Calculated properties

compound & symmetry & method & result & experiment \\
\hline
GePb₃Zr₅ & P6₃/mcm & DFT-PBEsol & PBEsol orientation-averaged coefficient of linear thermal expansion α at room temperature in the full quasiharmonic approximation 10.3 ppm/K; PBEsol percentage of the other modes' thermal expansion cancelled at room temperature by phonons that stiffen on expansion 0.0 % & - \\
Zr3C2 & R-3c & DFT-PBEsol & PBEsol orientation-averaged coefficient of linear thermal expansion α at room temperature in the full quasiharmonic approximation 5.8 ppm/K; PBEsol percentage of the other modes' thermal expansion cancelled at room temperature by phonons that stiffen on expansion 0.0 % & - \\
La₇Lu & Fm3̄m & DFT-PBEsol & PBEsol orientation-averaged coefficient of linear thermal expansion α at room temperature in the full quasiharmonic approximation 7.7 ppm/K; PBEsol percentage of the other modes' thermal expansion cancelled at room temperature by phonons that stiffen on expansion 13 % & - \\
NSi₃Ti₅ & P6₃/mcm & DFT-PBEsol & PBEsol orientation-averaged coefficient of linear thermal expansion α at room temperature in the full quasiharmonic approximation 8.4 ppm/K; PBEsol percentage of the other modes' thermal expansion cancelled at room temperature by phonons that stiffen on expansion 0.0 % & - \\
N₂TiZr & R3̄m & PBEsol, fully quasi-harmonic & PBEsol orientation-averaged coefficient of linear thermal expansion α at room temperature in the full quasiharmonic approximation 7.4 ppm/K & - \\
BC₅La & Amm2 & PBEsol, fully quasi-harmonic & PBEsol orientation-averaged coefficient of linear thermal expansion α at room temperature in the full quasiharmonic approximation 5.4 ppm/K & - \\
BaO₆Ta₂ & Pbam & DFT-PBEsol & PBEsol orientation-averaged coefficient of linear thermal expansion α at room temperature in the full quasiharmonic approximation 7.6 ppm/K; PBEsol percentage of the other modes' thermal expansion cancelled at room temperature by phonons that stiffen on expansion 3 %; thermal pressure coefficient (∂P/∂T)_V over 300–1000 K (PBEsol) 2.92 MPa/K & - \\
Be₂MgP₂ & P3̄m1 & DFT-PBEsol & PBEsol orientation-averaged coefficient of linear thermal expansion α at room temperature in the full quasiharmonic approximation 11.5 ppm/K; PBEsol percentage of the other modes' thermal expansion cancelled at room temperature by phonons that stiffen on expansion 0.0 %; absolute value of the mean linear thermal expansion coefficient at room temperature (PBEsol) 11.1 ppm/K & - \\
AgZn₅ & Cmmm & DFT-PBEsol & PBEsol orientation-averaged coefficient of linear thermal expansion α at room temperature in the full quasiharmonic approximation 33.7 ppm/K; PBEsol percentage of the other modes' thermal expansion cancelled at room temperature by phonons that stiffen on expansion 0.0 %; bulk modulus times the square of the mean linear thermal expansion coefficient at room temperature (PBEsol) 59.6 J/(m³ K²) & - \\
YbAl2 & Fd-3m & PBEsol, fully quasi-harmonic & PBEsol orientation-averaged coefficient of linear thermal expansion α at room temperature in the full quasiharmonic approximation 15.6 ppm/K & - \\
Sb₃SnZr₂ & P4̄m2 & PBEsol, fully quasi-harmonic & PBEsol orientation-averaged coefficient of linear thermal expansion α at room temperature in the full quasiharmonic approximation 11.6 ppm/K & - \\
IrLaSi₃ & I4mm & PBEsol, fully quasi-harmonic & PBEsol orientation-averaged coefficient of linear thermal expansion α at room temperature in the full quasiharmonic approximation 8.4 ppm/K & - \\
S₃Y₂ & C2/m & PBEsol, fully quasi-harmonic & PBEsol orientation-averaged coefficient of linear thermal expansion α at room temperature in the full quasiharmonic approximation 10.2 ppm/K & - \\
AlB2-type B₂Lu & - & DFT-PBEsol & PBEsol orientation-averaged coefficient of linear thermal expansion α at room temperature in the full quasiharmonic approximation 6.3 ppm/K; PBEsol percentage of the other modes' thermal expansion cancelled at room temperature by phonons that stiffen on expansion 0.0 % & - \\
Mg₄NaPbTl₄ & P4/m & DFT-PBEsol & PBEsol orientation-averaged coefficient of linear thermal expansion α at room temperature in the full quasiharmonic approximation 35.3 ppm/K; PBEsol percentage of the other modes' thermal expansion cancelled at room temperature by phonons that stiffen on expansion 0.0 %; adiabatic temperature rise per unit pressure at room temperature (PBEsol) 15.4 K/GPa & - \\
Ta2CrB2 & P4/mbm & PBEsol, fully quasi-harmonic & PBEsol orientation-averaged coefficient of linear thermal expansion α at room temperature in the full quasiharmonic approximation 5.0 ppm/K & - \\
rock-salt LaS & Fm3̄m & DFT-PBEsol & PBEsol orientation-averaged coefficient of linear thermal expansion α at room temperature in the full quasiharmonic approximation 9.7 ppm/K; PBEsol percentage of the other modes' thermal expansion cancelled at room temperature by phonons that stiffen on expansion 1 % & linear thermal expansion coefficient 11.6 10⁻⁶/K (300 K) \\
AgHf4N3 & R-3m & PBEsol, fully quasi-harmonic & PBEsol orientation-averaged coefficient of linear thermal expansion α at room temperature in the full quasiharmonic approximation 7.4 ppm/K & - \\
Er₃Sc & Pm3̄m & DFT-PBEsol & PBEsol orientation-averaged coefficient of linear thermal expansion α at room temperature in the full quasiharmonic approximation 11.5 ppm/K; PBEsol percentage of the other modes' thermal expansion cancelled at room temperature by phonons that stiffen on expansion 0.0 % & - \\
Li3Tl2Pb & P-3m1 & DFT-PBEsol & PBEsol orientation-averaged coefficient of linear thermal expansion α at room temperature in the full quasiharmonic approximation 43.1 ppm/K; PBEsol percentage of the other modes' thermal expansion cancelled at room temperature by phonons that stiffen on expansion 0.0 %; adiabatic temperature rise per unit pressure at room temperature (PBEsol) 16.0 K/GPa & - \\
Cu₂GaLiZn₂ & P3̄m1 & DFT-PBEsol & PBEsol orientation-averaged coefficient of linear thermal expansion α at room temperature in the full quasiharmonic approximation 25.6 ppm/K; absolute ratio of negative- to positive-Grüneisen mode contributions to thermal expansion at room temperature (PBEsol) 0.0 % & - \\
Ge₂MgPr₂ & P4/mbm & DFT-PBEsol & PBEsol orientation-averaged coefficient of linear thermal expansion α at room temperature in the full quasiharmonic approximation 12.5 ppm/K; PBEsol percentage of the other modes' thermal expansion cancelled at room temperature by phonons that stiffen on expansion 0.0 %; PBEsol-calculated average linear TEC mismatch with a 21 × 10⁻⁶ K⁻¹ target at room temperature 9.1 ppm/K & - \\
Tm3ScNi8Sn4 & Pm-3m & DFT-PBEsol & PBEsol orientation-averaged coefficient of linear thermal expansion α at room temperature in the full quasiharmonic approximation 18.3 ppm/K; absolute ratio of negative- to positive-Grüneisen mode contributions to thermal expansion at room temperature (PBEsol) 0.0 % & - \\
CuGeSc & P6̄2m & DFT-PBEsol & PBEsol orientation-averaged coefficient of linear thermal expansion α at room temperature in the full quasiharmonic approximation 13.1 ppm/K; PBEsol percentage of the other modes' thermal expansion cancelled at room temperature by phonons that stiffen on expansion 0.0 % & - \\